First-principles data

ωB97X-D3(BJ) gives gaseous YCl3(PH3)⁻ (doublet, anion of: trichloro(phosphine)yttrium) a shortest Y-Cl distance (center to ligand) of 2.525 Å, a longest Y-Cl distance (center to ligand) of 2.535 Å, a Y-P distance of 2.830 Å, a smallest Cl-Y-Cl angle of 110 degrees, a largest Cl-Y-Cl angle of 118 degrees and a smallest Cl-Y-P angle of 81 degrees. ωB97X-D3(BJ) gives gaseous YCl2(NCO)⁺ (doublet, cation of: dichloro(isocyanato)yttrium) a shortest Y-Cl distance (center to ligand) of 2.357 Å, a longest Y-Cl distance (center to ligand) of 2.443 Å, a Y-N distance of 2.224 Å, a Cl-Y-Cl angle of 117 degrees, a smallest Cl-Y-N angle of 68 degrees and a largest Cl-Y-N angle of 114 degrees. ωB97X-D3(BJ) gives gaseous YCl3(AsH3)⁻ (doublet, anion of: (arsine)trichloroyttrium) a shortest Y-Cl distance (center to ligand) of 2.519 Å, a longest Y-Cl distance (center to ligand) of 2.532 Å, a Y-As distance of 2.908 Å, a smallest As-Y-Cl angle of 81 degrees, a largest As-Y-Cl angle of 155 degrees and a smallest Cl-Y-Cl angle of 111 degrees. PBE0-D3(BJ) predicts that gaseous YCl3(py) (py: pyridine) has a shortest Y-Cl distance (centre to ligand) of 2.455 Å, a longest Y-Cl distance (centre to ligand) of 2.469 Å, a Y-N distance (centre to ligand) of 2.395 Å, an intrinsic atomic orbital charge on the central Y of 1.20 e and a Bader charge on the central Y of 2.14 e.